gas-phase dissociative ionization e⁻ + Mo(cod)(CO)4 → Mo(CO)4 + cod⁺ + 2 e⁻, cod: 1,5-cyclooctadiene
functional: r2SCAN-D4//ωB97X-D3(BJ)
remark: not checked against measurements
0 K thermochemical limit for the reaction: 10.51 eV

a-SiO<sub>2</sub> with a low mass density, reaction Si-O + HF → Si-F + H-O of one molecule with one Si-O bond, in the final state of the reaction at Si in 4-fold O coordination, cleaving a typical 1.61 Å bond to O that linked 2 Si at an angle of 146°
functional: r2SCAN+rVV10
remark: the glass is a bond-switching model; the attacked bond doesn't fully break
Si–O distance for the scissile bond (attacked to departing atom): 1.95 Å
Si–F_mol distance at the attacked Si: 1.65 Å
d(F_molecule–H_transferred): 3.16 Å
distance of the transferred hydrogen atom from the leaving oxygen atom: 0.97 Å

gas-phase dissociative electron attachment e⁻ + AlMe2(OEt) → AlMe2 + OEt⁻
functional: PBE0-D3(BJ)//ωB97X-D3(BJ)
remark: not checked against measurements
0 K thermochemical limit for the reaction: 3.22 eV

N<sub>2</sub> as a molecular interstitial in an amorphous oxide with cation composition In:Ga = 1:2, at a site beside a void where it rests at charge 0 as an N2 molecule, with N bonded to In at 2.55 Å, and N bonded to Ga at 2.12 Å, Fermi level at the conduction band minimum, against N2 gas
functional: DD-PBE0
remark: a learned potential made the glass; not checked against measurements; without dispersion; one site in one model
defect formation energy, q = 0: 2.22 eV